Formula & Space group & Functional & Shear modulus [GPa] & Young's modulus [GPa] \\
\hline
Ti$_{2}$BaAs$_{2}$O & P4/mmm & r²SCAN & 42 & 106 \\
TaTi$_{4}$C$_{4}$ & I4/m & r²SCAN & 160 & 389 \\
Pd3Pt4Al & I4/mmm & r2SCAN+rVV10 & 71 & 194 \\
L21 AlHfNi$_{2}$ & - & r²SCAN & 50 & 136 \\
ZnFe$_{3}$ & Cmmm & r²SCAN & 68 & 179 \\
AlMg & P4/mmm & r²SCAN & 37 & 92 \\
AlW$_{3}$V$_{4}$ & Im-3m & r²SCAN & 110 & 287 \\
Ca2Y3Te6 & C2/m & r2SCAN+rVV10 & 27 & 67 \\
SnGaCdSb$_{3}$ & Imm2 & r2SCAN+rVV10 & 22 & 57 \\
K2SnBr6 & P21/c & r²SCAN & 5 & 12 \\
FeSc$_{6}$Sb$_{2}$ & P-62m & GGA-PBEsol & 49 & 124 \\
BiPb$_{3}$Ba & R3m & r²SCAN & 10 & 26 \\